First-principles data

Fe2Pt7 (P-62m) by EAM (force field) => V/N 14.0 A^3/atom
LiAgC2N2 (R-3m) by PBEsol => V/N 13.8 A^3/atom
Sc4P3S (Cmmm), -0.8% isotropic strain within the (100) plane by vdW-DF-C09 => V/N 17.8 A^3/atom
C8H18As2O4 (C2/m) by HSE06+D3 => V/N 10.7 A^3/atom
Ca2SnSe4 (Cmmm) by r2SCAN => V/N 28.8 A^3/atom
Bi2O2S (Pnnm) by N12 => V/N 17.4 A^3/atom
HfMoSi (Pnma) by PET-OMat-S (machine-learned potential) => V/N 16.6 A^3/atom
Ta3NbRu2 (P1) by MACE-MPA-0 (machine-learned potential) => V/N 16.6 A^3/atom
SrBi2S4 (R-3m) by LDA => V/N 24.9 A^3/atom
Ca3Al3Sn2SbO14 (P321) by HSE06 => V/N 12.9 A^3/atom
V3GeO8 (Immm) by PBEsol => V/N 9.7 A^3/atom
C2H6N10S2 (P-1), -0.5% biaxial strain in the (001) plane by rVV10 => V/N 10.6 A^3/atom